AlGaNP (Pm), 3 + 3 superlattice; PET-MAD-S 1.6 (machine-learned potential); volume: 15.2 Å3/atom
InBAl$_{2}$Sb$_{2}$As$_{2}$ (Pmm2, no. 25); MACE-MPA-0 (machine-learned potential); ΔE$_{f}$: 0.01 eV atom⁻¹
SnSSe, sheet, two layers, turned 180°, Se over S; PBEsol+D3; interlayer binding energy of the bilayer: 0.184 J m⁻²
Mn$_{3}$Fe$_{3}$SnGe (P3m1, no. 156), 2 + 2 superlattice; MACE-MPA-0 (machine-learned potential); ΔE$_{f}$: 0.03 eV atom⁻¹
In2AlGaN4 (Pm), 2 + 2 superlattice; PET-OMat-S (machine-learned potential); volume: 13.5 Å3/atom
In$_{2}$AlGaP$_{2}$As$_{2}$ (Pm, no. 6), 3 + 3 superlattice; DFT (LDA); calculated band-gap energy: 0.59 eV
BiSbSeTe$_{2}$, sheet, two layers, parallel, Te over Se; r2SCAN+D3(BJ) (remark: doubtful); electron affinity χ: 4.38 eV
SnPtSe$_{2}$S$_{2}$ (Cm, no. 8), 1 + 1 superlattice; DFT-PBEsol (remark: doubtful); hole effective mass m$_{h}$* harmonically averaged over directions: 0.427 mₑ
Cd$_{2}$TeSe (P4/mmm, no. 123), 3 + 3 superlattice; DFT-PBE; volume: 26.3 Å3/atom
HfZrC$_{2}$ (C2/m, no. 12); WC; ΔE$_{f}$: -1.05 eV atom⁻¹
InSbTe$_{3}$, sheet, two layers, turned 180°, Te over a deeper Te; DFT-r2SCAN (remark: doubtful: the k-points may have missed a band edge, or a crossing of bands); ionization potential (IP): 4.64 eV
AgCuIn$_{2}$S$_{4}$ (I$\bar{4}$, no. 82); DFT-PBE; D$_{calc}$: 4.688 g cm⁻³; average nearest-neighbor distance ⟨d$_{NN}$⟩: 2.407 Å; lattice parameter along the a axis: 5.718 Å; c: 11.47 Å; avg. distance from S to its 4 NNs: 2.481 Å
tantalum diselenide, sheet, two layers, parallel, Se over Se; PBE+D3(BJ); work function φ: 5.39 eV
W$_{2}$SSe$_{3}$ (P$\bar{3}$m1, no. 164); DFT-HSE06; calculated band-gap energy: 1.09 eV
Bi$_{2}$SeTe$_{2}$, sheet, two layers, turned 180°, Te over Bi; PBE+D3(BJ) (remark: doubtful); ionization potential (IP): 5.12 eV
CoNiGeSi (Pmm2); DFT-PBE; mean density of states in a window of roughly ±0.4 eV centred on E$_{F}$: 0.478 states/eV per atom
MnFeCoNi (Pmmn, no. 59), 1 + 1 superlattice; DFT-r2SCAN; magnetization M: 2.19 μB per atom [lab value: MnFeCoNi (fcc, Fm-3m): saturation moment per atom = 0.19 μB (as-cast, not at 0 K)]
Mg2CdAs2 (P-4m2); DFT-r2SCAN; calculated band-gap energy: 0.00 eV
LaYRh$_{2}$As$_{2}$ (Pmm2, no. 25), 2 + 2 superlattice; DFT-PBEsol; ΔE$_{f}$: -1.11 eV atom⁻¹
boron nitride, sheet, two layers, turned 180°, N over a hollow; rev-vdW-DF2; lattice parameter along the a axis: 2.510 Å; average nearest-neighbor distance ⟨d$_{NN}$⟩: 1.449 Å; z$_{max}$ − z$_{min}$ of the atomic positions: 3.320 Å; interlayer separation d (center to center): 3.320 Å
LiScSeS (P$\bar{6}$m2, no. 187), 3 + 3 superlattice; DFT-PBE; hole effective mass m$_{h}$* harmonically averaged over directions: 0.717 mₑ
Bi$_{2}$Se$_{2}$Te, sheet, two layers, parallel, Se over Se; DFT (LDA); ionization potential (IP): 5.86 eV
NiPdGeSi (Pm), 1 + 1 superlattice; PET-OMat-S (machine-learned potential); Hill shear modulus: 49.39 GPa; VRH Young's modulus: 132.4 GPa; highest Gamma-point phonon wavenumber of the calculated cell: 344.8 1/cm
WSTe, sheet, two layers, turned 180°, S over a hollow; HSE06@PBE; calculated band-gap energy: 0.67 eV